{"compound": "Mg3S2Se (010) surface", "space_group": "Immm, no. 71", "system": "5.3-Å-thick slab", "method": "GGA-PBEsol", "specific surface energy [J/m^2]": 0.40}
{"compound": "Y5ScCu4", "space_group": "P4/mmm, no. 123", "method": "r²SCAN", "near-Fermi-level density of states (DOS, window half-width ≈ 0.4 eV) [states/eV per atom]": 0.887}
{"compound": "CsCuBr3", "space_group": "C2221", "system": "neutral Cs vacancy (18-fold site), 40-atom cell, from the pure elements", "method": "PET-OMat-S (machine-learned potential)", "formation energy E_f [eV]": 4.05}
{"compound": "Sc4AsSb2Bi", "space_group": "P2/m, no. 10", "system": "neutral point defect As(Bi), relative to the pure elements, supercell of 32 atoms", "method": "MACE-MPA-0 (machine-learned potential)", "formation energy E_f [eV]": -1.39}
{"compound": "VSe5", "system": "point defect Mo(V) in a sheet, sublattice concentration 1/6", "method": "r²SCAN", "remark": "doubtful", "electron work function [eV]": 4.54}
{"compound": "Sb3AsTe3", "space_group": "C2/m", "method": "r2SCAN+D3(BJ)+SOC", "near-Fermi-level density of states (DOS, window half-width ≈ 0.4 eV) [states/eV per atom]": 0.129}
{"compound": "YSc2Sb3 (100) surface", "space_group": "I4/mmm, no. 139", "system": "8.4-Å-thick slab", "method": "r2SCAN+SOC", "electron work function [eV]": 4.08}
{"compound": "Zn3GaAlN4", "space_group": "Cc, no. 9", "system": "neutral point defect Zn(Ga), relative to the pure elements, supercell of 36 atoms", "method": "GGA-PBEsol", "formation energy E_f [eV]": 1.97}
{"compound": "Mo3Ru2Ni", "space_group": "P-6m2, no. 187", "system": "neutral point defect V(Ru), 54-atom simulation cell", "method": "GGA-PBEsol", "near-Fermi-level density of states (DOS, window half-width ≈ 0.4 eV) [states/eV per atom]": 0.917}
{"compound": "LiTl2TiCl6", "space_group": "R-3, no. 148", "method": "r²SCAN", "spin polarization near E_F [%]": 100, "maximum spin magnetic moment on a single atom [Bohr magnetons]": 0.880}
{"compound": "Y12Pb2As7Sb7", "space_group": "P-1, no. 2", "system": "two dopants in close proximity", "method": "optB88-vdW", "remark": "doubtful: it includes the strain energy of another functional's geometry", "E_int of the pair (< 0 for attraction) [eV]": -0.062}
{"compound": "ScAuIn", "space_group": "P-6m2, no. 187", "method": "r²SCAN", "cell volume per atom [Å³/atom]": 20.6}